First-principles data

* GaTe, sheet, +1.5% uniaxial strain along a shortest lattice vector, other dimensions held: rSCAN electron affinity 3.9 eV
* GeSe, sheet, uniaxial Δa/a0 = +1.5%, with a the shortest lattice vector: DFT (PBE) electron affinity 3.5 eV
* InFeO₂Cl₂, sheet: revPBE (remark: doubtful) electron affinity 6.4 eV
* Mo2SeS3, sheet: DFT-LDA (remark: doubtful) electron affinity 4.0 eV
* WS₂, sheet, +1% in-plane uniaxial strain perpendicular to the shortest lattice vector: DFT (PBE) electron affinity 4.0 eV
* V₂S₃Se, sheet, biaxially strained in plane by +1%: DFT (r2SCAN) (remark: doubtful) electron affinity 5.5 eV
* InTe, sheet: PW91+SOC electron affinity 3.7 eV
* InSbSTe₂, sheet, at the lattice parameters of BiSbSTe₂: LAK (remark: doubtful) electron affinity 5.0 eV